Simulation summary

ωB97M-V with measured sublimation enthalpies run on the reaction Ir(hfac)(CO)2(g) + 5/2 H2(g) + 5 O2(g) → Ir(s) + 7 CO2(g) + 6 HF(g), hfac: hexafluoroacetylacetonate (remark: this method missed its lab check) finished: reaction enthalpy at 298 K = -25.25 eV
ωB97M(2) with measured sublimation enthalpies run on reaction W((CH3)3CN)2(N(CH3)2)2(g) + CH3CH2OH(g) → W(s) + 2 CH3NCH2(g) + CH3CHO(g) + 2 CH3CN(g) + 4 CH4(g) (remark: the same calculation in ωB97M-V missed its lab check) finished: reaction enthalpy at 298 K = 3.24 eV
ωB97M(2) with measured sublimation enthalpies run on reaction Ru(acac)2(CO)2(g) + 2 Al(CH3)3(g) → Ru(s) + 2 Al(acac)(CH3)2(g) + CH3CCH(g) + HCHO(g) + 1/2 O2(g), acac: acetylacetonate (remark: the same calculation in ωB97M-V missed its lab check) finished: reaction enthalpy at 298 K = 0.64 eV
CCSD(T) with measured sublimation enthalpies run on RhH(PF3)4 + O2 reaction RhH(PF3)4(g) + 1/4 O2(g) → Rh(s) + 4 PF3(g) + 1/2 H2O(g) finished: reaction enthalpy at 298 K = 0.63 eV